Calculated properties

Task: estimate the SevenNet-l3i5 (machine-learned potential) result for the point defect Vac<sub>Ca</sub> (q = 0) in Ca<sub>3</sub>Ru<sub>4</sub>Ga<sub>4</sub> (I-43m) (33-atom cell, from the pure elements).
Answer: defect formation energy 2.28 eV

Q: What does r2SCAN give for the point defect Te<sub>Pb</sub> (q = 0) (site 4 of 4) in Pb<sub>8</sub>STe<sub>7</sub> (P-1) (32-atom cell, from the pure elements)?
A: The defect formation energy is 1.96 eV.

Task: estimate the rVV10 result for the point defect Vac<sub>S</sub> (q = 0) (next to 2 Mo and 1 Ti) in Ti<sub>2</sub>WMoS<sub>8</sub> (Pmm2) (24-atom cell, from the pure elements).
Answer: defect formation energy 2.23 eV

Q: What does optPBE-vdW give for a neutral Ru-on-Ni antisite in BaNiRuGe2 (I-4m2) (25-atom cell, from the pure elements) (remark: doubtful: it includes the strain energy of another functional's geometry)?
A: The defect formation energy is 0.40 eV.

Task: estimate the PBEsol result for the point defect B<sub>i</sub> (q = 0) in Ca<sub>2</sub>LaSe<sub>3</sub> (P-3m1) (24-atom cell, from the pure elements).
Answer: defect formation energy 3.28 eV

Q: What does MACE-MPA-0 (machine-learned potential) give for the point defect Al<sub>P</sub> (q = 0) (next to 4 In) in In<sub>6</sub>AlP<sub>2</sub>As<sub>5</sub> (Cm) (42-atom cell, from the pure elements)?
A: The defect formation energy is 1.50 eV.

Q: What does LDA give for the point defect Vac<sub>Na</sub> (q = 0) in CsNaC<sub>2</sub> (Pbcm) (32-atom cell, from the pure elements) (remark: doubtful: it includes the strain energy of another functional's geometry)?
A: The defect formation energy is 3.28 eV.

Q: What does PBEsol give for the point defect Al<sub>i</sub> (q = 0) in SrMgAl<sub>3</sub> (I-4m2) (45-atom cell, from the pure elements) (remark: doubtful)?
A: The defect formation energy is 1.92 eV.

Q: What does PBEsol give for the point defect Y<sub>Sc</sub> (q = 0) in YScAl<sub>2</sub>N<sub>4</sub> (C2/m) (32-atom cell, from the pure elements)?
A: The defect formation energy is 1.09 eV.

Task: estimate the r2SCAN result for the point defect Vac<sub>Ge</sub> (q = 0) (site 2 of 3) in Ca<sub>2</sub>Ir<sub>3</sub>AuGe<sub>4</sub> (P-4m2) (40-atom cell, from the pure elements).
Answer: defect formation energy 1.81 eV

Q: What does optB88-vdW give for the point defect Se<sub>S</sub> (q = 0) (site 3 of 6) in Pt<sub>2</sub>S<sub>3</sub>Se (P3m1) (36-atom cell, from the pure elements) (remark: doubtful: it includes the strain energy of another functional's geometry)?
A: The defect formation energy is 0.47 eV.

Q: What does MACE-MPA-0 (machine-learned potential) give for the point defect Al<sub>Ga</sub> (q = 0) (next to 3 N) in GaAlNAs (Cm) (36-atom cell, from the pure elements) (remark: doubtful: it relaxed to a cell whose proportions differ from the given one's by over 8%)?
A: The defect formation energy is -1.35 eV.

Q: What does PBEsol give for the point defect Ti<sub>Al</sub> (q = 0) in TiMo<sub>5</sub>PtAl (Pmm2) (32-atom cell, from the pure elements)?
A: The defect formation energy is 0.39 eV.

Task: estimate the PBEsol result for the point defect Vac<sub>Al</sub> (q = 0) in Zr<sub>3</sub>Ir<sub>2</sub>RhAl<sub>3</sub> (P31m) (27-atom cell, from the pure elements).
Answer: defect formation energy 2.83 eV

Q: What does HSE06 give for the point defect Vac<sub>In</sub> (q = 0) in InCoTiSe<sub>3</sub> (P2<sub>1</sub>/m) (36-atom cell, from the pure elements) (remark: doubtful: it includes the strain energy of another functional's geometry)?
A: The defect formation energy is -0.12 eV.

Q: What does MACE-MPA-0 (machine-learned potential) give for the point defect Vac<sub>Hf</sub> (q = 0) in ScHfTaO<sub>6</sub> (P4<sub>2</sub>nm) (36-atom cell, from the pure elements)?
A: The defect formation energy is 16.13 eV.

Task: estimate the AM05 result for the point defect Mn<sub>Rh</sub> (q = 0) (next to 6 Ga and 2 Mn) in MnRh<sub>3</sub>Ga<sub>2</sub> (P-3m1) (36-atom cell, from the pure elements) (remark: doubtful: it includes the strain energy of another functional's geometry).
Answer: defect formation energy 1.49 eV

Task: estimate the r2SCAN result for the point defect Vac<sub>Co</sub> (q = 0) (next to 4 Ge) in Ca<sub>2</sub>Co<sub>4</sub>Ge<sub>3</sub>P (P4mm) (40-atom cell, from the pure elements).
Answer: defect formation energy 0.81 eV

Q: What does rev-vdW-DF2 give for a neutral Nb vacancy in VNbCSn (P-6m2) (32-atom cell, from the pure elements) (remark: doubtful: it includes the strain energy of another functional's geometry)?
A: The defect formation energy is 2.87 eV.

Task: estimate the PBEsol result for a neutral S-on-Bi antisite in SrBiBS4 (P-1) (28-atom cell, from the pure elements).
Answer: defect formation energy 1.98 eV

Q: What does r2SCAN+SOC give for the point defect C<sub>i</sub> (q = 0) in Ta<sub>4</sub>Nb<sub>3</sub>VC<sub>8</sub> (P2/m) (32-atom cell, from the pure elements) (remark: doubtful: it includes the strain energy of another functional's geometry)?
A: The defect formation energy is 4.20 eV.

Q: What does TM give for the point defect H<sub>i</sub> (q = 0) in SrPtO<sub>3</sub> (Cmcm) (30-atom cell, from the pure elements) (remark: doubtful: it includes the strain energy of another functional's geometry)?
A: The defect formation energy is 0.77 eV.

Task: estimate the r2SCAN+D3(BJ) result for a neutral In interstitial in InGa7Te2Se6 (P3m1) (48-atom cell, from the pure elements).
Answer: defect formation energy 1.68 eV

Task: estimate the r2SCAN result for the point defect Se<sub>Co</sub> (q = 0) in Na<sub>2</sub>CoSe<sub>2</sub> (Ibam) (30-atom cell, from the pure elements) (remark: not the ground state; doubtful: it includes the strain energy of another functional's geometry).
Answer: defect formation energy 0.32 eV

Q: What does r2SCAN+D3(BJ) give for the point defect Vac<sub>Pt</sub> (q = 0) (next to 3 Se and 3 Te) in Pt<sub>2</sub>Se<sub>3</sub>Te (P1) (36-atom cell, from the pure elements)?
A: The defect formation energy is 2.57 eV.

Task: estimate the r2SCAN result for the point defect Cu<sub>i</sub> (q = 0) in Y<sub>2</sub>Cu<sub>3</sub>InGa<sub>4</sub> (P-4m2) (30-atom cell, from the pure elements).
Answer: defect formation energy 1.40 eV

Task: estimate the r2SCAN result for the point defect B<sub>i</sub> (q = 0) in SrAu<sub>3</sub>In<sub>3</sub> (Pmmn) (28-atom cell, from the pure elements) (remark: doubtful).
Answer: defect formation energy 2.13 eV

Q: What does TM give for the point defect Vac<sub>O</sub> (q = 0) (site 4 of 4) in K<sub>2</sub>Cr<sub>2</sub>O<sub>7</sub> (potassium dichromate) (C2/c) (44-atom cell, from the pure elements) (remark: doubtful: it includes the strain energy of another functional's geometry)?
A: The defect formation energy is 3.04 eV.

Task: estimate the r2SCAN result for the point defect Li<sub>i</sub> (q = 0) in In<sub>3</sub>Al<sub>2</sub>NP<sub>4</sub> (Cm) (30-atom cell, from the pure elements).
Answer: defect formation energy -0.01 eV

Task: estimate the r2SCAN+rVV10 result for a neutral Pd vacancy in PdGeTe (P213) (24-atom cell, from the pure elements) (remark: doubtful: it includes the strain energy of another functional's geometry).
Answer: defect formation energy 2.22 eV

Task: estimate the PET-MAD-S 1.6 (machine-learned potential) result for a neutral Pd vacancy in Pt9Pd2Sb (P4/mmm) (24-atom cell, from the pure elements).
Answer: defect formation energy 0.88 eV

Q: What does r2SCAN+rVV10 give for the point defect Mg<sub>Ni</sub> (q = 0) in MgY<sub>2</sub>Ni (P4/mmm) (32-atom cell, from the pure elements)?
A: The defect formation energy is 0.83 eV.